Crystal & Space group & System & Functional & Remark & Result \\
\hline
WTaNbRu3 & P4mm & - & GGA-PBEsol & - & lowest Γ-point phonon frequency excluding acoustic modes (imaginary reported as negative) 62.07 cm^-1 \\
tetragonal LiNa$_2$SbSe$_4$ & I-4 & - & HSE & - & calculated minimum direct energy gap 2.483 eV \\
trigonal Sn$_2$AgCu$_2$ & P-3m1 & - & r2SCAN+D3(BJ) & - & V/N 18.3 Å³/atom \\
tetragonal SrSe$_3$ & P-42$_1$m & - & TASK & - & average electron effective mass 0.71 m₀ \\
orthorhombic AgPSe & Pnma & - & PET-MAD-S 1.6 (machine-learned potential) & - & isotropic shear modulus μ (Hill approximation) 12.02 GPa; E$_{VRH}$ 33.31 GPa; Voigt-Reuss-Hill Poisson ratio ν$_{VRH}$ 0.386; isotropic aggregate V$_P$ 3.505 km/s; isotropic aggregate V$_S$ 1.512 km/s; Θ$_D$ (elastic) 179.0 K \\
Mg3Cu2In & P4/mmm & - & r²SCAN & - & V/N 17.7 Å³/atom \\
hexagonal SnZr$_6$Mg & P-6m2 & - & GGA-PBEsol & doubtful & room-temperature resistivity 63.3 micro-ohm cm \\
tetragonal Al$_7$Y$_2$Mg & P-4m2 & - & GGA-PBEsol & - & incompressibility 72 GPa \\
trigonal Zr$_3$S$_2$Se$_4$ & P-3m1 & - & r2SCAN+rVV10 & - & V/N 24.7 Å³/atom \\
tetragonal Ni$_5$Fe & P4/mmm & - & GGA-PBEsol & - & lowest Γ-point phonon frequency excluding acoustic modes (imaginary reported as negative) 115.5 cm^-1 \\
MgZnGeSeS3 & P1 & - & GGA-PBEsol & - & average electron effective mass 0.24 m₀ \\
NbVRh4Sn2 & Cmmm & - & GGA-PBEsol & not the ground state & incompressibility 215 GPa \\
Co4Ti3Al & Im-3m & - & r²SCAN & - & E$_f$ -0.48 eV per atom \\
Fr2Na3Br2Cl3 & Cm & - & GGA-PBEsol & - & static dielectric constant 6.7 \\
Mg4SSe3 & Pm-3m & at 3 GPa & HSE & - & calculated minimum direct energy gap 2.882 eV \\
cubic RhCa$_2$ & Fm-3m & - & PET-OMAD-S (machine-learned potential) & - & incompressibility 45 GPa \\
CaZn2P2 & P-3m1 & +1.5% uniaxial strain along [11-20] & GGA-PBEsol & without LO-TO splitting & top zone-centre optical mode 297 cm^-1 \\
SrPbF6 & P312 & - & rev-vdW-DF2 & - & average electron effective mass 0.98 m₀ \\
tetragonal PbSrCl$_4$ & P4/mmm & fixed BaPbCl$_4$ cell & GGA-PBEsol & - & lowest Γ-point phonon frequency excluding acoustic modes (imaginary reported as negative) 21.47 cm^-1; average ε$_∞$ 3.732; long-wavelength refractive index n$_∞$ averaged over polarisation directions 1.932; refractive index difference n$_e$ − n$_o$ -0.037 \\
cubic FeMn$_3$Co$_4$ & Im-3m & - & SevenNet-l3i5 (machine-learned potential) & - & E$_f$ 0.04 eV per atom \\
trigonal GaB$_2$P$_3$ & P3m1 & - & LDA & - & V/N 13.8 Å³/atom \\
trigonal AlHgSBr & P3m1 & - & GGA-PBEsol & - & V/N 26.8 Å³/atom \\
BaZn2O3 & Immm & - & HSE & - & ρ 6.574 g cm⁻³; average nearest-neighbour interatomic distance 2.136 angstrom; unit-cell edge length a 3.517 angstrom; b 4.323 angstrom; unit cell dimension c 10.50 angstrom; ⟨d$_{NN}$⟩ (Zn site, 5-fold coordination) 2.082 angstrom \\
orthorhombic AuPtRhMn & Pmmm & - & OFR2 & - & DOS near E$_F$ (about ±0.4 eV) 0.952 states/eV per atom; maximum local spin moment 3.886 Bohr magnetons \\
tetragonal Pb$_4$S$_3$Se & P4/mmm & - & r²SCAN & - & E$_f$ -0.67 eV per atom \\
orthorhombic Sc$_2$RbCl$_7$ & Cmmm & - & GW (G0W0 from HSE06) & - & calculated VBM–CBM gap 5.47 eV \\
rhombohedral Sn$_5$STe$_4$ & R-3m & - & MACE-MPA-0 (machine-learned potential) & - & E$_f$ -0.32 eV per atom \\
tetragonal Zn$_2$ZrGe & P4/mmm & - & HSE & - & calculated VBM–CBM gap 0.00 eV \\
orthorhombic FeLiBr$_4$ & Cmmm & - & LDA & - & maximum local spin moment 3.547 Bohr magnetons \\
monoclinic TiSrBaSeS$_3$ & P2$_1$ & - & MACE-MPA-0 (machine-learned potential) & - & incompressibility 29 GPa \\
pyroxene-type GaBiO$_3$ & - & ε_[001] = +1.2%, uniaxial & r²SCAN & - & average ε$_∞$ 4.751; long-wavelength refractive index n$_∞$ averaged over polarisation directions 2.180 \\
tetragonal SrGeSSe & P4/mmm & - & HSE & - & E$_f$ -1.07 eV per atom \\